{"compound": "Ti2Re2S3Te5", "space_group": "P3m1", "method": "rVV10", "density of states within about 0.4 eV of the Fermi energy [states/eV per atom]": 0.736, "spin polarisation near the Fermi level [%]": 6.64}
{"compound": "Fe2PdPtTe8", "space_group": "C2/m", "method": "PBEsol+SOC", "density of states within about 0.4 eV of the Fermi energy [states/eV per atom]": 0.710, "largest atomic spin magnetic moment [μB]": 0.830, "maximum absolute local orbital moment [μB]": 0.082}
{"compound": "Ba3W2N6", "space_group": "I4/mmm", "method": "TPSS", "density of states within about 0.4 eV of the Fermi energy [states/eV per atom]": 0.141}
{"compound": "HfZrTi2C2N2", "space_group": "C2/m", "method": "PBEsol", "density of states within about 0.4 eV of the Fermi energy [states/eV per atom]": 0.322}